Calculated properties

- Zn3WO6 (zinc tungsten oxide) (space group P-421m), (001) surface: HSE06, as a correction to r2SCAN+rVV10 ionisation energy by HSE06 10.83 eV, electron affinity by HSE06 7.24 eV
- AlGeSbO6(110) slab (space group P42nm): HSE06, with the vacuum from r2SCAN+rVV10 ionisation energy by HSE06 9.21 eV, electron affinity by HSE06 5.22 eV
- LiZn4AuSi4F30(120) slab (space group P-1): HSE06, as a correction to r2SCAN+rVV10 ionisation energy by HSE06 11.72 eV, electron affinity by HSE06 at the most stable face 8.10 eV
- Rb3Mg2ZnAs3 (space group Cmcm), (001) surface: HSE06, as a correction to r2SCAN+rVV10 ionisation energy by HSE06 1.62 eV, electron affinity by HSE06 at the most stable face 0.25 eV
- CsAl2SbTe2(001) slab (space group P-4m2): HSE06, as a correction to r2SCAN+rVV10 ionisation energy by HSE06 2.03 eV, electron affinity by HSE06 at the most stable face 0.29 eV
- Mo3Se2S20 (space group P1), (0001) surface, against: water: HSE06, as a correction to r2SCAN+rVV10 ionisation energy by HSE06 6.26 eV, electron affinity by HSE06 4.10 eV
- ReSb5O12(SO4)4(001) slab (space group P-1): HSE06, as a correction to r2SCAN ionisation energy by HSE06 10.42 eV, electron affinity by HSE06 7.43 eV
- In2SeS(0001) slab (space group P3m1): HSE06, as a correction to r2SCAN+rVV10 (remark: from the mean of two unlike faces) ionisation energy by HSE06 5.15 eV, electron affinity by HSE06 at the most stable face 4.21 eV
- MoB6O12(12-32) slab (space group R-3): HSE06, as a correction to r2SCAN+rVV10 ionisation energy by HSE06 8.47 eV, electron affinity by HSE06 at the most stable face 4.59 eV
- RaBaCuScO3Te(001) slab (space group P4/nmm): HSE06, as a correction to r2SCAN+rVV10 ionisation energy by HSE06 2.09 eV, electron affinity by HSE06 at the most stable face -0.05 eV
- YBi15O24 (space group Pm), (011) surface: HSE06, as a correction to r2SCAN+rVV10 (remark: from the mean of two faces 0.5 eV apart; a learned potential puts a cut that couldn't be used 0.16 J/m² lower; the crystal distorts in a learned potential) ionisation energy by HSE06 6.34 eV, electron affinity by HSE06 at the most stable face 3.90 eV
- Li2ZnSiS4(010) slab (space group Pmn21), atoms: as cut: HSE06, as a correction to r2SCAN+rVV10 ionisation energy by HSE06 5.72 eV, electron affinity by HSE06 1.57 eV
- ScVO4 (space group P2/c), (010) surface: HSE06, as a correction to r2SCAN+rVV10 ionisation energy by HSE06 8.61 eV, electron affinity by HSE06 at the most stable face 5.24 eV
- W3MoS8 (tungsten molybdenum sulfide) (space group P-6m2), (0001) surface: HSE06, as a correction to r2SCAN+rVV10 ionisation energy by HSE06 5.31 eV, electron affinity by HSE06 4.07 eV
- In(SeO4)(OH) (space group Pnma), (010) surface: HSE06, as a correction to r2SCAN (remark: about 1.1 eV more on a face of like energy; the crystal distorts in a learned potential) ionisation energy by HSE06 9.50 eV, electron affinity by HSE06 5.10 eV